DFT results

Calculations on Ni2RuSe6 [P21/c, monoclinic] with DFT (r2SCAN) yield a mean atomic volume of 18.6 Å^3/atom.
With DFT (r2SCAN), we obtain for Mg2P2O7·2H2O [C2] a mean atomic volume of 9.1 Å^3/atom.
Calculations on H7P3O5Cl2 [P1, triclinic] with r²SCAN+D3 yield a mean atomic volume of 13.9 Å^3/atom.
Calculations on BC8N [Pm, monoclinic] with r²SCAN+rVV10 yield a mean atomic volume of 8.7 Å^3/atom.
With DFT (r2SCAN), we obtain for RbEuP2O7 [R3m, rhombohedral] a mean atomic volume of 17.3 Å^3/atom.
With r²SCAN+U, we obtain for Mo9O21(PO4) [P1, triclinic] a mean atomic volume of 13.0 Å^3/atom.
With DFT-PBE, we obtain for D023-ZrGa3 [I4/mmm, tetragonal] a mean atomic volume of 17.5 Å^3/atom.
With r²SCAN+rVV10, we obtain for WF3 [P63/mcm, hexagonal] (nonmagnetic calculation) a mean atomic volume of 13.9 Å^3/atom.
With DFT (r2SCAN), we obtain for Ta2NiP [Pmn21, orthorhombic] a mean atomic volume of 14.3 Å^3/atom.
With hybrid DFT (HSE06), we obtain for NiFeS4 [P21/c, monoclinic] a mean atomic volume of 14.5 Å^3/atom.
Calculations on TaPdSi [Pnma] with DFT-PBE yield a mean atomic volume of 15.2 Å^3/atom.
Calculations on Li2CoS2 [P-4m2, tetragonal] with DFT (r2SCAN) yield a mean atomic volume of 16.4 Å^3/atom.